1. Si0.5Ge0.5(100)-(2×1), with one H on each dimer atom, after replacing 3.3 H per nm² by F, removal of one surface atom as SiF(g), 1.23 nm² cell: HSE06//r2SCAN+rVV10 (remark: not checked against measurements; an upper bound; one random arrangement of the alloy) removal energy at the easiest site found, with any ligands taken from the surface 5.52 eV
2. Si(110) with top-site H termination (one H per top Si atom) and 2.4 Br per nm² substituted for H, removal of one surface atom as SiBr2(g), 1.25 nm² surface cell: HSE06//r2SCAN+rVV10 (remark: not checked against measurements; an upper bound) removal energy at the easiest site found, with any ligands taken from the surface 4.93 eV
3. initially bare anatase TiO2(101), after adsorbing 1.7 HBr per nm², removal of one surface atom as H2O(g), 1.16 nm² cell: rev-vdW-DF2//r2SCAN+rVV10 (remark: not checked against measurements; an upper bound) removal energy at the easiest site found, with any ligands taken from the surface 1.95 eV
4. half-monolayer (2×1)-O structure on Mo(110), with O in threefold-coordinated hollows, after adsorbing F at an areal density of 10.7 × 10¹⁴ cm⁻², removal of one surface atom as MoOF4(g), 1.12 nm² surface cell: RPBE//r2SCAN+rVV10 (remark: not checked against measurements; a rebuilt layer, which a real surface needn't reach; an upper bound) removal energy at the easiest site found, with any ligands taken from the surface 0.23 eV
5. a-HfO2 surface after ligand exchange of 3.3 OH/nm² by Cl, starting from 6.7 OH/nm², removal of one surface atom as HfCl4(g), 1.20 nm² surface cell: RPBE//r2SCAN+rVV10 (remark: not checked against measurements; a rebuilt layer, which a real surface needn't reach; an upper bound; one patch of a glass that a learned potential made) removal energy at the easiest site found, with any ligands taken from the surface 4.83 eV
6. F-covered NiAl(110) at a coverage of 26.0 F atoms/nm², starting from the clean surface, removal of one surface atom as Ni(g), 0.92 nm² surface cell: rev-vdW-DF2//r2SCAN+rVV10 (remark: not checked against measurements; a rebuilt layer, which a real surface needn't reach; an upper bound) removal energy at the easiest site found, with any ligands taken from the surface 5.04 eV
7. previously adsorbate-free (10-10) face of GaN loaded with 9.1 HF per square nanometer, removal of one surface atom as GaF3(g), 0.99 nm² surface cell: RPBE//r2SCAN+rVV10 (remark: not checked against measurements; a rebuilt layer, which a real surface needn't reach; an upper bound) removal energy at the easiest site found, with any ligands taken from the surface 1.64 eV
8. rearranged form of bare C54-TiSi2(001), after adsorbing 0.6 Cl per nm², removal of one surface atom as Ti(g), 1.57 nm² surface cell: RPBE//r2SCAN+rVV10 (remark: not checked against measurements; a rebuilt layer, which a real surface needn't reach; an upper bound) removal energy at the easiest site found, with any ligands taken from the surface 6.46 eV
9. initially clean amorphous InGaZnO4 with 7.7 O atoms per nm² each replaced by 2 Cl, removal of one surface atom as ZnCl2(g), 1.16 nm² surface cell: rev-vdW-DF2//r2SCAN+rVV10 (remark: not checked against measurements; a rebuilt layer, which a real surface needn't reach; an upper bound; one patch of a glass that a learned potential made) removal energy at the easiest site found, with any ligands taken from the surface 1.12 eV
10. initially clean NiSi(010) (Pnma setting, b the shortest axis) after adsorption of 14.2 Br/nm², removal of one surface atom as SiBr4(g), 1.13 nm² surface cell: rev-vdW-DF2//r2SCAN+rVV10 (remark: not checked against measurements; a rebuilt layer, which a real surface needn't reach; an upper bound; the starting surface has a lower form) removal energy at the easiest site found, with any ligands taken from the surface 0.10 eV
11. hydroxylated β-Ga2O3(010), with 5.8 terminal OH and 5.8 bridging OH per nm², after replacing 5.8 OH per nm² by Br, removal of one surface atom as GaBr3(g), 1.37 nm² cell: HSE06//r2SCAN+rVV10 (remark: not checked against measurements; an upper bound) removal energy at the easiest site found, with any ligands taken from the surface 2.29 eV
12. rearranged form of amorphous SiO2 with OH, after adsorbing 4.1 HCl per nm², removal of one surface atom as H2O(g), 1.45 nm² cell: r2SCAN+rVV10 (remark: not checked against measurements; a rebuilt layer, which a real surface needn't reach; an upper bound; one patch of a glass that a learned potential made) removal energy at the easiest site found, with any ligands taken from the surface 0.90 eV
13. initially unpassivated, dimerized germanium (100) in the buckled p(2×2) structure, after adsorbing 3.1 fluorine atoms per nm², removal of one surface atom as GeF(g), 1.28 nm² surface cell: r2SCAN+rVV10 (remark: not checked against measurements; an upper bound) removal energy at the easiest site found, with any ligands taken from the surface 4.18 eV
14. AlN(10-10), with one F on each top Al and one H on each top N, after adsorbing 8.6 HF per nm², removal of one surface atom as NH3(g), 0.93 nm² surface cell: rev-vdW-DF2//r2SCAN+rVV10 (remark: not checked against measurements; a rebuilt layer, which a real surface needn't reach; an upper bound) removal energy at the easiest site found, with any ligands taken from the surface 1.63 eV
15. rearranged form of fluorinated wurtzite ZnO(10-10), with F, after replacing 0.7 O per nm² by 2 F each, removal of one surface atom as ZnF2(g), 1.34 nm² cell: RPBE//r2SCAN+rVV10 (remark: not checked against measurements; a rebuilt layer, which a real surface needn't reach; an upper bound) removal energy at the easiest site found, with any ligands taken from the surface 1.87 eV
16. hydroxylated monoclinic ZrO2 (-111) surface with 4.5 bridging OH/nm², after uptake of 4.5 HCl/nm², removal of one surface atom as ZrCl4(g), 1.33 nm² surface cell: r2SCAN+rVV10 (remark: not checked against measurements; a rebuilt layer, which a real surface needn't reach; an upper bound) removal energy at the easiest site found, with any ligands taken from the surface 7.87 eV
17. initially bare Cu(111), after adsorbing 6.1 H per nm², removal of one surface atom as Cu(g), 0.66 nm² cell: rev-vdW-DF2//r2SCAN+rVV10 (remark: not checked against measurements; an upper bound) removal energy at the easiest site found, with any ligands taken from the surface 4.38 eV
18. initially bare Ir(111), after adsorbing 7.9 Cl per nm², removal of one surface atom as IrCl3(g), 0.76 nm² cell: rev-vdW-DF2//r2SCAN+rVV10 (remark: not checked against measurements; an upper bound) removal energy at the easiest site found, with any ligands taken from the surface 6.34 eV
19. initially bare TiN(100), after adsorbing 11.2 O per nm², removal of one surface atom as TiO2(g), 0.71 nm² cell: r2SCAN+rVV10 (remark: not checked against measurements; a rebuilt layer, which a real surface needn't reach; an upper bound; the slab may be too thin) removal energy at the easiest site found, with any ligands taken from the surface 9.35 eV
20. clean Al(110) surface after uptake of 8.9 Cl atoms/nm², removal of one surface atom as AlCl3(g), 0.90 nm² surface cell: rev-vdW-DF2//r2SCAN+rVV10 (remark: not checked against measurements; a rebuilt layer, which a real surface needn't reach; an upper bound) removal energy at the easiest site found, with any ligands taken from the surface 1.28 eV
21. hydroxylated α-Al2O3(0001) with 15.3 bridging OH/nm², after adsorption of 2.9 HCl/nm², removal of one surface atom as H2O(g), 1.37 nm² surface cell: r2SCAN+rVV10 (remark: not checked against measurements; an upper bound) removal energy at the easiest site found, with any ligands taken from the surface 1.36 eV
22. initially bare C-type (bixbyite) In2O3(111) after HCl adsorption to a surface coverage of 5.1 per square nanometer, removal of one surface atom as H2O(g), 1.78 nm² surface cell: r2SCAN+rVV10 (remark: not checked against measurements; a rebuilt layer, which a real surface needn't reach; an upper bound) removal energy at the easiest site found, with any ligands taken from the surface 0.97 eV
23. 1L MoS2, adsorbed oxygen at an areal density of 2.9 atoms/nm², removal of one surface atom as MoO3(g), 1.40 nm² surface cell: HSE06//r2SCAN+rVV10 (remark: not checked against measurements; an upper bound; this coverage is unstable against its neighbours, or a lower structure was missed) removal energy at the easiest site found, with any ligands taken from the surface 5.37 eV
24. Cl-covered InP(110) at a coverage of 16.3 Cl atoms/nm², starting from the clean surface, removal of one surface atom as InCl3(g), 1.47 nm² surface cell: RPBE//r2SCAN+rVV10 (remark: not checked against measurements; a rebuilt layer, which a real surface needn't reach; an upper bound) removal energy at the easiest site found, with any ligands taken from the surface -0.42 eV
25. (100) face of cubic TaN carrying 20.8 adsorbed chlorine atoms per nm², with no adsorbates beforehand, removal of one surface atom as TaCl5(g), 0.77 nm² surface cell: rev-vdW-DF2//r2SCAN+rVV10 (remark: not checked against measurements; a rebuilt layer, which a real surface needn't reach; an upper bound; r2SCAN+rVV10's magnetism here may be an artefact; the slab may be too thin; the starting surface has a lower form) removal energy at the easiest site found, with any ligands taken from the surface 2.52 eV
26. clean Pt(111) surface after uptake of 7.5 Br atoms/nm², removal of one surface atom as PtBr4(g), 0.80 nm² surface cell: rev-vdW-DF2//r2SCAN+rVV10 (remark: not checked against measurements; a rebuilt layer, which a real surface needn't reach; an upper bound) removal energy at the easiest site found, with any ligands taken from the surface 4.76 eV
27. initially bare CoSi2(111), ending in a Si-Co-Si trilayer, after adsorbing 12.8 F per nm², removal of one surface atom as SiF4(g), 1.10 nm² cell: RPBE//r2SCAN+rVV10 (remark: not checked against measurements; a rebuilt layer, which a real surface needn't reach; an upper bound) removal energy at the easiest site found, with any ligands taken from the surface -0.61 eV
28. 4H-SiC(0001), with one H on each top Si atom, after adsorbing 4.1 HCl per nm², removal of one surface atom as SiHCl2(g), 0.98 nm² surface cell: RPBE//r2SCAN+rVV10 (remark: not checked against measurements; a rebuilt layer, which a real surface needn't reach; an upper bound; on the hexagonally stacked one of this polytype's two terraces) removal energy at the easiest site found, with any ligands taken from the surface 3.05 eV
29. initially bare W(110), after adsorbing 4.7 O per nm², removal of one surface atom as W(g), 0.85 nm² cell: r2SCAN+rVV10 (remark: not checked against measurements; an upper bound) removal energy at the easiest site found, with any ligands taken from the surface 9.59 eV
30. initially bare Ru(10-10), after adsorbing 13.1 O per nm², removal of one surface atom as Ru(g), 0.92 nm² cell: rev-vdW-DF2//r2SCAN+rVV10 (remark: not checked against measurements; an upper bound; r2SCAN+rVV10's magnetism here may be an artefact) removal energy at the easiest site found, with any ligands taken from the surface 8.15 eV
31. fluorinated rutile SnO2(110), with 4.7 terminal F and 4.7 bridging F per nm², after adsorbing 0.8 HF per nm², removal of one surface atom as SnF4(g), 1.29 nm² cell: rev-vdW-DF2//r2SCAN+rVV10 (remark: not checked against measurements; an upper bound; sensitive to the slab's thickness) removal energy at the easiest site found, with any ligands taken from the surface 4.76 eV
32. clean Rh(100) surface after uptake of 10.5 O atoms/nm², removal of one surface atom as RhO2(g), 1.15 nm² surface cell: RPBE//r2SCAN+rVV10 (remark: not checked against measurements; a rebuilt layer, which a real surface needn't reach; an upper bound; r2SCAN+rVV10's magnetism here may be an artefact) removal energy at the easiest site found, with any ligands taken from the surface 3.85 eV